Computed values

We ran GGA-PBEsol on CdAuKS2 [P2/c, no. 13] and found that its lowest optical phonon at the zone centre (negative if imaginary) is 33.76 cm⁻¹. When MgCoTi2 [F-43m, no. 216] is calculated with BEEF-vdW (remark: doubtful), the lowest optical phonon at the zone centre (negative if imaginary) is 122.2 cm⁻¹.